Computed values

r2SCAN+rVV10 gives the band of the symmetric N-C stretch of CH3 bonded to N (3 modes per cell) at the reacting site after the step S-H* + Hf(NMe2)4 → S-Hf(NMe2)3* + HNMe2 on fully passivated Ge(100)-2×1 with one SH on each dimer atom along one side of the row and one H on each along the other (1.3 nm² surface cell) (remark: the product may have lower forms) an avg. bond length (stretching bonds) of 1.449 angstrom, an interatomic force constant along the bond axis, from the Cartesian Hessian of 20.3 eV/Å² and a relative contribution of the named vibration to the band of 74 %.

DD-PBE0 on HSE06 geometries gives the complex formed by Al at the Mg position and a Mg monovacancy in magnesium oxide (charge 0, spin 1/2, about Cs symmetry, nucleus: Mg with 6 O at 2.04 to 2.14 Å, 2.14 Å from the atom with the most spin, mean of 2 alike) (remark: HSE06, which gave the structure, may spread the hole too far; its structure isn't quite that of the measured centre; the isotropic part lacks core polarization) an isotropic hyperfine constant a(²⁵Mg) of 1.99 MHz and an axial component b of the ²⁵Mg hyperfine tensor (A∥ = A_iso + 2b) of -0.25 MHz.

ωB97M-V/SMD//B3LYP-D4 predicts that the second transition state in the aqueous cleavage of the Si-Sb bond of SiH2(OH)-SbH2 (a cluster model of antimony-doped silicon) by OH⁻ with N(CH3)4⁺ (3 further explicit waters, etchant at 1 mol/L, its parts already together, direct path with no adduct; at this point: H transfer) has a net atomic charge of the silicon centre from intrinsic atomic orbitals of 1.35 e and a charge of the departing Sb atom in the intrinsic atomic orbital basis of -0.18 e.

PBEsol on HSE06 geometries predicts that Al on Ti's site next to Y on Ti's site in anatase TiO2 (I41/amd) (charge -1, spin 1/2, about Cs symmetry, nucleus: Y with 6 O at 2.12 to 2.34 Å, part of the defect, 2.34 Å from the atom with the most spin) (remark: this charge is never the stable one; the isotropic part lacks core polarization) has an isotropic HFCC of ⁸⁹Y of 4.57 MHz and an Y-89 axial HFCC b (A∥ = a_iso + 2b) of -0.42 MHz.

RPBE gives F grain boundary diffusion along the Σ9 (221)[11̄0] symmetric tilt boundary in fcc Ir (remark: the same calculation in r2SCAN missed its lab check) a ΔE for moving the solute from its most stable bulk Ir site to the segregation site (negative = downhill) of -1.66 eV.

r2SCAN meta-GGA gives an O atom (bonded to 1 In and 2 Zn; 3.13 Å from the defect) at interstitial H (charge -1; as a hydroxyl; nearest metals Ga at 2.3 Å, In at 2.7 Å, In at 2.8 Å, In at 3.1 Å and Ga at 3.2 Å) in a-InGaZnO (In:Ga:Zn = 2:3:1) (remark: such values missed their lab check; a learned potential made the glass; it may ionize in a larger cell; metals trap two of the electrons, and in HSE06 such forms are almost never as stable as charge +1) a ¹⁷O quadrupolar coupling constant C_Q of 4.25 MHz and an EFG asymmetry parameter η of 0.71.

PBEsol ΔSCF on r2SCAN+rVV10 geometries gives a surface Ta atom (bonded to 3 N, and to Mo and Cl of the adsorbate; level with the adsorbate-free surface's top heavy atom) beside reacted MoO2Cl2 (split into ClMo (on Ta), 2 × O (on Ta) and Cl (on Ta)) on bare θ-TaN(0001), ending in Ta (surface coverage 1.12 nm⁻²) (remark: its lab check passed, but had no case like this; the surface is metastable, as it has a lower form; its calibration, in a metal, may not carry over; other products may be lower) a BE(Ta 4f7/2) relative to the Fermi edge with single-line experimental calibration of 22.43 eV.

ωB97M-V/SMD//B3LYP-D4 gives the aqueous Zr(OH)₂F-OZr(OH)₃ + H₂O₂ reaction (Zr–O cleaved, etchant O–O bond preserved, ZrO₂ cluster model) (3 additional explicit water molecules, 1 M etchant, pathway in which the metal first binds the incoming group) (remark: this method missed its lab check; includes the metal's uptake of water; the metal may hold too few waters; forms with a further bridge, which can be much lower, were left out) a ΔGRC relative to isolated reactants (T = 25 °C) of -74.7 kJ/mol, a ΔG of TS1 for Zr-O bond formation at 25 °C with respect to the separate reactants of -56.2 kJ/mol, a ΔG(INT1) at 25 °C relative to separated reactants (scissile bond intact, incoming non-water ligand coordinated to the metal) of -83.8 kJ/mol, a Gibbs energy ΔG of transition state 2 (transfer of hydrogen) relative to the infinitely separated reactants at 25 °C of -69.8 kJ/mol and a free-energy change from the separated reactants to the third intermediate at 25 °C (scissile bond intact, incoming non-water group coordinated to the metal) of -100.1 kJ/mol.

r2SCAN meta-GGA gives an O atom (bonded to 1 In and 3 Zn; 3.93 Å from the defect) at an O vacancy holding two H (charge 0; as two H on metals; the missing O was bonded to 2 Ga and 1 Zn; nearest metals Ga at 1.8 Å, Ga at 1.9 Å, Zn at 2.5 Å, Ga at 2.6 Å and Zn at 3.2 Å) in a-InGaZnO (In:Ga:Zn = 1:3:6) (remark: not checked against measurements; a learned potential made the glass; with the core hole its sign may differ) a ΔEB(O 1s, initial state) with respect to the pristine-film O average of -0.31 eV and an O 1s binding energy shift without final-state effects, relative to the same atom in the absence of the defect of -0.02 eV.

HISS gives P substituting for the Si atom at a dangling-bond site (three Si back bonds) near the Al₂O₃/Si(001) interface (0.6 Å inside the Si from interface 2, where its bottom (001) surface meets Al₂O₃) (remark: one site in one model; shallow levels aren't counted) a charge state stable for all Fermi levels in the Si band gap of 0.00 e.

RPBE gives Cl diffusion along the coincidence interface of W(001) with TiN(001) (8:9 lattice match, 45° rotation, strains of -0.2% and -0.2% in TiN) (remark: the same calculation in r2SCAN missed its lab check; an idealized interface) an activation energy for migration of the Cl–vacancy pair on W sites along [010] of 2.97 eV, an activation energy for migration of the Cl–vacancy pair on W sites along [1̄00] of 2.97 eV and an energy barrier for Cl interstitial or interstitialcy migration along [010] of 2.69 eV.

r2SCAN meta-GGA gives one He atom captured by the Zr monovacancy in zirconium disilicide (Cmcm) (nearest neighbors of He: 10 Si) a minimum He-Si distance of 2.59 angstrom and a distance from He to the nearest ideal Zr lattice site (vacant) of 0.07 angstrom.

PBEsol (partly with r2SCAN force constants) + T-matrix and Boltzmann transport predicts that Zr on Al's site in AlSb (F-43m) (charge +1, no free-carrier scattering, 1e20 defects/cm³) (remark: the same calculation in r2SCAN missed its lab check on dopants that give free carriers; the defect's scattering is probably a little low) has a mode-averaged phonon-defect scattering rate at ν = 0.5 THz of 0.39 ns⁻¹, a mode-averaged phonon-defect scattering rate at ν = 1 THz of 17 ns⁻¹, a mode-averaged phonon-defect scattering rate at ν = 1.5 THz of 130 ns⁻¹, a mode-averaged phonon-defect scattering rate at ν = 2 THz of 71 ns⁻¹ and a mode-averaged phonon-defect scattering rate at ν = 3 THz of 17 ns⁻¹.

transition-state theory with Eckart tunneling on PW6B95-D3(BJ)//ωB97X-D3(BJ) predicts that the gas-phase reaction MoH2Cp2 + SiF(OH)(OSiH3)2 → MoH(OSiF(OSiH3)2)Cp2 + H2 (second reactant: a molecular model of a silanol beside a fluoride; surface modeled: silica) (remark: not checked against measurements) has a log10(k∞/cm³ molecule⁻¹ s⁻¹) at 100 °C of -35.2, a log10(k∞/cm³ molecule⁻¹ s⁻¹) at 200 °C of -31.2, a log10(k∞/cm³ molecule⁻¹ s⁻¹) at 300 °C of -28.5 and a log10(k∞/cm³ molecule⁻¹ s⁻¹) at 400 °C of -26.6.

PBEsol on rescaled r2SCAN geometries predicts that one H atom captured by the Si monovacancy in niobium disilicide (P6₂22) (remark: not checked against measurements) has a log₁₀ cv for 50% H trapping at 100 °C (cv in vacancies per host atom) of -12.2, a log₁₀ cv for 50% H trapping at 400 °C (cv in vacancies per host atom) of -7.0 and a log₁₀ cv for 50% H trapping at 800 °C (cv in vacancies per host atom) of -4.6.

r2SCAN on HSE06 geometries predicts that the complex formed by Li at the Al position and Li at the Al position in aluminum nitride (charge -1, spin 1/2, about C1 symmetry, nucleus: N with 1 N at 1.40 Å, 2 Al at 1.93 to 1.94 Å and 1 Li at 2.03 Å, 1.4 Å from the atom with the most spin) (remark: the ground state is unsure; in a test radical the isotropic part was over 25% off the all-electron value) has an isotropic part of the nitrogen-14 hyperfine tensor of 24.2 MHz and a ¹⁴N dipolar HFCC A_dip (A∥ = A_iso + 2A_dip) of 19.6 MHz.

r2SCAN+rVV10 gives SiMe3(OH) adsorbed on bare monoclinic HfO2(-111) (coverage 0.76 per nm², reacted: split into SiC3H9O (on Hf) and H (on O), 1 O-H bond opened) (remark: not checked against measurements; other products may be lower) a reaction energy for chemisorption from the gas, with reaction at the surface (negative = exothermic) of -2.26 eV.

harmonic transition-state theory on r2SCAN+rVV10//rev-vdW-DF2 predicts that the reaction CHCCHCC* → CHCC* + CHC* on Al/Co-terminated CoAl(110) precovered with 6.6 O per nm² (supercell area of 0.91 nm²) (remark: the same calculation in rev-vdW-DF2 missed its lab check on clean surfaces' barriers; the energy of spin polarization is rev-vdW-DF2's; the layer rearranges into a higher form than its reference, and a lower one may exist; the barrier may be far too high, as the top wasn't joined to the reactant; no saddle, as the path falls straight to the products; the slab's lower magnetic state isn't used) has a log10 of the site-normalized backward rate constant in s⁻¹ at unit coverages, 300 °C of -4.5.

ωB97X-D3(BJ) predicts that gaseous WCl5(OtBu)⁺ (doublet, cation of: (tert-butoxo)pentachlorotungsten) (remark: the ion is at best metastable) has a stockholder (Hirshfeld) charge on W of 0.65 e, a Hirshfeld q_min(Cl) of -0.04 e, a most positive stockholder (Hirshfeld) charge of any Cl atom of 0.07 e, a Hirshfeld charge q(OtBu) of 0.29 e, a Hirshfeld Nα − Nβ for the W atom of 0.01 and a minimum Cl atomic spin population (Hirshfeld) of 0.00.

TASK predicts that P vacancy near the pseudomorphic In₀.₅Ga₀.₅As/InP(001) interface (8.2-Å depth into InP relative to interface 1, bonded to 4 In atoms) (remark: one site in one model; the same calculation in HSE06 missed its lab check) has a disproportionation energy U_eff for 2 D^q → D^(q+1) + D^(q−1), q = 0 of -0.19 eV.

rev-vdW-DF2 gives the reaction HF* → F* + H* on Al-terminated γ-TiAl(110) precovered with 21.2 F per nm² (supercell area of 1.37 nm²) (remark: the layer has a lower arrangement that the search missed; the surface itself rearranges; the layer rearranges into a lower form than its reference; may include a further rebuilding of the surface; the layer is metastable) a F-H bond length in the transition state (breaking bond) of 1.04 angstrom, a magnitude of the imaginary vibrational wavenumber at the saddle point, slab kept rigid of 307 cm-1, a net adsorbate charge at the transition state from Bader analysis of -0.28 e and a ΔZPE‡ (forward) of -0.10 eV.

HSE06 on r2SCAN geometries gives an In atom (bonded to 6 O at 2.12 to 2.25 Å) in a-InGaZnO (In:Ga:Zn = 3:2:1) (pristine, quenched model 4) (remark: such values missed their lab check, which had only other elements; a learned potential made the glass) a quadrupole coupling constant C_Q of ¹¹⁵In of -142 MHz.

r2SCAN+rVV10 gives the reaction Si-N + CH3OH → Si-OCH3 + H-N of one molecule with one Si-N bond in amorphous phase of Si₂N₂O (TS, representative 1.69 Å bond, attacked Si with 1 O + 3 N neighbours, leaving N with 3 Si neighbours at 90° and 156° to the bond) (remark: a learned potential made the glass; the attacked bond doesn't fully break) an imaginary frequency (rest of the glass fixed) of 707 cm-1, a distance between the attacked Si and the leaving N of 1.83 angstrom, a separation between the Si under attack and the incoming molecule's O of 1.92 angstrom, a r(O_mol···H_transferred) of 1.28 angstrom and a r(leaving N···transferred H) of 1.22 angstrom.

r2SCAN meta-GGA gives the complex formed by S at the C position and a C monovacancy in 4H-silicon carbide (4H, q = 0, C site (4 × Si at 1.88–1.90 Å)) (remark: such values missed their lab check) an initial-state chemical shift of the carbon 1s binding energy, referenced to the perfect lattice, for the atom with the higher value of 2 distinct kinds lying 3.2 Å from the centre of the defect of 0.31 eV and an initial-state chemical shift of the carbon 1s binding energy for one atom 5.4 Å from the centre of the defect, referenced to the perfect lattice of -0.32 eV.

LAK on r2SCAN geometries gives a Zn atom (bonded to 4 O; 2.81 Å from the defect) at an O vacancy with one H 2.1 Å away (charge -1; as H on metal; the missing O was bonded to 1 Ga and 2 Zn; the metals nearest to the vacant site are Ga at 1.4 Å, Zn at 1.7 Å, Zn at 1.7 Å, Zn at 2.9 Å and Ga at 3.2 Å) in amorphous Ga-Zn oxide (Ga:Zn = 1:5) (remark: such values missed their lab check; a learned potential made the glass; metals trap two of the electrons, and in HSE06 such forms are almost never as stable as charge +1) a ⁶⁷Zn quadrupole coupling constant (C_Q) of 27.4 MHz.

HSE06 ΔSCF on r2SCAN+rVV10 geometries gives a C atom (bonded to 3 H and C) of intact adsorbed EtSH on bare bixbyite In2O3(111) (coverage 0.56 per nm²) (remark: its lab check passed, but had no case like this; at best metastable, as a reacted form is lower) a C 1s BE (vs. E_vac of the adsorbate-free surface, one-point calibration to experiment) of 290.62 eV.

DFT (PBEsol) predicts that the band of the symmetric C-H stretch of CH3 bonded to C (one mode per cell) at the reacting site after the step N-Hf(NH2)(NEtMe)2* + NH3 → N-Hf(NH2)2(NEtMe)* + HNEtMe (earlier: Hf(NEtMe)4 binds at N-H and loses NEtMe as HNEtMe, then NH3 replaces the grafted group's NEtMe with NH2, releasing HNEtMe) on β-Si3N4(0001) with 6.0 NH2 and 6.0 NH per nm² (1.5 nm² cell) (remark: the product may have lower forms) has an avg. bond length (stretching bonds) of 1.104 angstrom.

HSE06 on r2SCAN geometries predicts that a Zn atom (bonded to 4 O; 2.68 Å from the defect) at interstitial H (charge +1; as a hydroxyl; nearest metals Ga at 2.2 Å, Ga at 2.4 Å, Zn at 2.5 Å, Zn at 2.7 Å and Zn at 2.9 Å) in amorphous Ga-Zn oxide (Ga:Zn = 1:2) (remark: such values missed their lab check; a learned potential made the glass; the sign means little, as η is near 1) has a ⁶⁷Zn quadrupole coupling constant (C_Q) of -24.2 MHz.

DD-r2SCAN gives the complex formed by Be at the Ga position and a Ga monovacancy in gallium arsenide (total magnetic moment 3 μB for q = -1 and 2 μB for q = -2, metastable configuration at q = -1) (remark: the spin is unsure; the pair isn't bound at some charges) a transition level ε(−2/−1) measured from the VBM of 0.38 eV and a transition level ε(−2/−1) measured down from the CBM of 0.97 eV.

optB88-vdW//rev-vdW-DF2 predicts that the reaction Pt(CH2CHCH2)2* → Pt(CH2CHCH2)* + CH2CHCH2* on Si-terminated PtSi(011) (axes b < a < c) precovered with 3.8 N(CH3)2 per nm² (1.58 nm² cell) (remark: the same calculation in rev-vdW-DF2 missed its lab check on clean surfaces' barriers) has a transition-state energy relative to the adsorbed reactant of 0.28 eV and an apparent activation energy relative to the gas-phase reactant of -1.73 eV.

r2SCAN meta-GGA predicts that the Co_Cu–Ti_Cu defect pair in copper (Fm3̄m) (108-site supercell, pair separation 4.39 Å, lattice-site separation 4.37 Å, 2 common host neighbors) (remark: this method missed its lab check on indium's pairs in Cu and Ag; a lower filling of the d orbitals may be missing) has a binding energy (positive for attraction) of 0.015 eV.

r2SCAN on HSE06 geometries gives Y on Zr's site next to Y on Zr's site in HfZrO4 (Pc) (polar orthorhombic phase, Hf and Zr in alternate (001) planes, charge -1, spin 1/2, about C1 symmetry, nucleus: O with 2 Hf at 2.05 to 2.25 Å and 1 Zr at 2.18 Å, 2.38 Å from the atom with the most spin) (remark: this charge is never the stable one) a nuclear quadrupole coupling constant of ¹⁷O of -3.76 MHz and a spin density integrated over the atom's Voronoi cell of 0.252 electrons.